substitutional N on an O site near the amorphous HfO2/amorphous InGa3Zn2O8 interface, 6.4 Å from interface 1 in a-InGa3Zn2O8, coordinated by 2 Ga and 1 In; HSE06 (remark: one site in one model); total spin magnetization in charge state -1 0.00 μ_B; nearest-neighbour distance of the N atom (N–Ga), q = -1 1.863 Å; partial charge of the nitrogen atom from intrinsic atomic orbitals, charge state -1 -1.05 e
interstitial O near the interface of nitrided SiO2 on Si(110), 0.4 Å into the amorphous SiO2 from interface 2, bonded to 2 Si at charge 0; HSE06 (remark: one site in one model; the defect moves or rebonds away from this site); total spin magnetization in charge state 0 0.00 μ_B; nearest-neighbour distance of the O atom (O–Si), q = 0 1.613 Å; partial charge of the oxygen atom from intrinsic atomic orbitals, charge state 0 -0.92 e
a Si vacancy with added 2 H near the interface of Si4O5N2 on Si(001), 1.0 Å into the Si from interface 1; HSE06 (remark: one site in one model); total spin magnetization in charge state -1 1 μ_B; Hirshfeld spin on the main spin-bearing atom, Si, q = -1 0.43 μ_B
interstitial H in the SiO2/Ge(001) interface region, 1.0 Å inside a-SiO2 from interface 2, O coordination number 1 (q = +1) and 1 (q = -1); HSE06 (remark: one site in one model; the H stays a proton, with its electrons on the stack's own atoms); total spin magnetization in charge state -1 0.00 μ_B; nearest-neighbour distance of the H atom (H–O), q = -1 0.960 Å; partial charge of the hydrogen atom from intrinsic atomic orbitals, charge state -1 0.41 e
near-interfacial As vacancy in the Al2O3/GaAs(001) heterostructure (Ga-terminated substrate), interface 1 (Al2O3 on the upper cation-terminated (001) face of GaAs), 4.7 Å into GaAs, bonded to 4 Ga; HSE06 (remark: one site in one model); total spin magnetization in charge state +2 1 μ_B; minimum Ga–Ga distance across the vacancy (q = +2) 4.36 Å; Hirshfeld spin on the main spin-bearing atom, Ga, q = +2 0.35 μ_B
a C dangling bond (backed by three Si) with Sb in place of the C near the interface of SiO2 on the polar faces of 4H-SiC, 1.0 Å into the 4H-SiC from interface 2, the C face, (000-1), of 4H-SiC against SiO2; HSE06 (remark: one site in one model; its depth differs with its charge); total spin magnetization in charge state +2 0.00 μ_B; nearest-neighbour distance of the Sb atom (Sb–Si), q = +2 2.517 Å; partial charge of the antimony atom from intrinsic atomic orbitals, charge state +2 0.47 e
silicon monovacancy near the interface of Si2N2O with the (001) face of silicon, d = 3.5 Å into Si from interface 1, 4 bonded Si neighbours; HSE06 (remark: one site in one model); total spin magnetization in charge state -3 1 μ_B; minimum Si–Si distance across the vacancy (q = -3) 3.18 Å; Hirshfeld spin on the main spin-bearing atom, Si, q = -3 0.20 μ_B
substitutional W on an Ga site near the amorphous Al2O3/amorphous InGaZnO4 interface, 5-coordinated site (all O) in amorphous InGaZnO4, 0.6 Å away from interface 2; HSE06 (remark: one site in one model); total spin magnetization in charge state +1 0.00 μ_B; nearest-neighbour distance of the W atom (W–O), q = +1 1.774 Å; partial charge of the tungsten atom from intrinsic atomic orbitals, charge state +1 1.69 e